| Compound | Symmetry | System | Method | Remark | Substitution energy E_sub [eV] |
|---|---|---|---|---|---|
| Nb2Cd3P4 | P-43m, cubic | substitutional Ag impurity at the Cd site, 1 in 12 | r2SCAN meta-GGA | - | -0.06 |
| NbP | Imm2, orthorhombic | substitutional Si impurity at the P site (site 1 of 2), under +0.75% of biaxial strain in the (100) plane, 1 in 18 | PET-OMat-S (machine-learned potential) | - | 1.58 |
| Ge3N4 | I-43d, cubic | substitutional C impurity at the N site, 1 in 16 | DFT (PBEsol) | - | 2.50 |
| Pd5CdSe | P4/mmm, tetragonal | substitutional Co impurity at the Cd site, 1 in 4 | r2SCAN meta-GGA | doubtful: it includes the strain energy of another functional's geometry | 1.72 |
| GaAlPAs | R3m | Sn substituting for Al, 1 in 7 | rSCAN | doubtful: it includes the strain energy of another functional's geometry | 2.38 |
| LiPt7 | Fm-3m, cubic | substitutional Ni impurity at the Pt site (next to 2 Li and 10 Pt), 1 in 28 | vdW-DF-C09 | doubtful: it includes the strain energy of another functional's geometry | 0.25 |
| Mo | - | substitutional Mg impurity, 1 in 32 | DFT-LDA | - | 0.63 |
| AlBSb2 | P-4m2, tetragonal | substitutional Ge impurity at the B site, 1 in 8 | SCAN | doubtful: it includes the strain energy of another functional's geometry | -0.69 |
| Ga4Al2P5N | C2, monoclinic | substitutional Si impurity at the Al site, 1 in 6 | r2SCAN meta-GGA | - | 1.87 |
| GeSi11 | P3m1 | In substituting for Ge, 1 in 4 | DFT (PBEsol) | - | 1.11 |
| C15 ZrMo2 | - | substitutional Y impurity at the Zr site, 1 in 8 | WC | doubtful: it includes the strain energy of another functional's geometry | 0.78 |
| WMoS3Se | P3m1 | Fe substituting for Mo, 1 in 4 | PET-OMat-S (machine-learned potential) | doubtful: it includes the strain energy of another functional's geometry | 2.10 |
| Mg6As2BiSb | Fmm2, orthorhombic | substitutional Se impurity at the As site, 1 in 10 | r2SCAN meta-GGA | doubtful: it includes the strain energy of another functional's geometry | -0.13 |
| CrB-type NbB | Cmcm | Se substituting for B, 1 in 14 | PET-MAD-S 1.6 (machine-learned potential) | - | 3.03 |
| Ga2AlAs2Sb | Pmn21, orthorhombic | substitutional Ge impurity at the Sb site, 1 in 4 | PET-OMAD-S (machine-learned potential) | - | 0.55 |
| ZrSSe | - | substitutional Sb impurity at the S site in a sheet, 1 in 12 | r2SCAN meta-GGA | doubtful | 3.36 |